Simulation summary

We ran rev-vdW-DF2//r²SCAN+rVV10 on Hf(NMe2)4 adsorbed on bare tetragonal SrTiO3(001), SrO-ended (molecular adsorption, coverage 0.83 nm⁻²) (remark: not checked against measurements; the real surface's reconstruction is left out) and found that its adsorption energy (negative if bound) is -2.50 eV.
When a defect pair of Ge replacing Zr and Sc replacing Zr (Ge_Zr–Sc_Zr) in monoclinic ZrO2 (charge 0, spin 1/2, about C1 symmetry, nucleus: Sc with 6 O at 2.05 to 2.28 Å, part of the defect, 2.85 Å from the atom with the most spin) is calculated with DD-PBE0 on HSE06 geometries (remark: transition-metal guests' couplings missed their lab check; a lower, rearranged state exists), the isotropic ⁴⁵Sc hyperfine coupling a is 0.86 MHz and the axial ⁴⁵Sc hyperfine coupling b (A∥ = a + 2b) is 1.40 MHz.
When SiHCl3* → SiHCl2* + Cl* on the Si-terminated tetragonal MoSi2(112) surface with 2.4 (CH3)3CN/nm² preadsorbed (cell cross-section 1.65 nm^2) is calculated with RPBE//rev-vdW-DF2 (remark: the barrier may be too low, as DFT didn't follow the whole path), the energy of the transition state relative to the gas-phase reactant is 2.67 eV.
When Ru on Sn's site in rutile SnO2 (space group P42/mnm) (net spin 3 μB at charge +1 and 2 μB at charge 0) is calculated with HISS, the mass-weighted displacement ΔQ between the charge states (+1/0) is 1.45 amu^½ Å and the largest displacement of an atom between the charge states (+1/0) is 0.07 Å.